First-principles data

## the aqueous equilibrium C3H6NO2S⁻ ⇌ C3H5NO2S²⁻ + H⁺, ligand, in any protonation state: L-cysteinate
ωB97M-V/SMD//B3LYP-D4 with 12 explicit outer waters results
remark: the method's mean absolute error on like measurements is 1.1 log units
negative base-10 logarithm of the acid dissociation constant at 25 °C: 10.4
standard free energy of reaction (ΔG°_r, 25 °C): 59.5 kJ/mol

## the aqueous equilibrium C4H5NO2 ⇌ C4H4NO2⁻ + H⁺, ligand, in any protonation state: succinimidate
ωB97M-V/SMD//B3LYP-D4 with 12 explicit outer waters plus a DLPNO-CCSD(T) correction found without them results
remark: the method's mean absolute error on like measurements is 1.0 log units; a structure keeps a stray imaginary mode
negative base-10 logarithm of the acid dissociation constant at 25 °C: 9.2

## the aqueous equilibrium [MgF(H2O)5]⁺ ⇌ [MgF(OH)(H2O)4] + H⁺
r²SCAN-D4/SMD//B3LYP-D4 with 12 explicit outer waters results
remark: the same calculation in ωB97M-V/SMD missed its lab check; the method's mean absolute error on like measurements is 2.6 log units
negative base-10 logarithm of the acid dissociation constant at 25 °C: 7.2

## [Fe(NH2OH)(H2O)5]²⁺(aq) ⇌ [Fe(NH2OH)(OH)(H2O)4]⁺(aq) + H⁺(aq), ligand, in any protonation state: hydroxylamine
r²SCAN-D4/SMD//B3LYP-D4 with 12 explicit outer waters results
remark: the same calculation in ωB97M-V/SMD missed its lab check; the method's mean absolute error on like measurements is 2.6 log units
negative base-10 logarithm of the acid dissociation constant at 25 °C: 7.8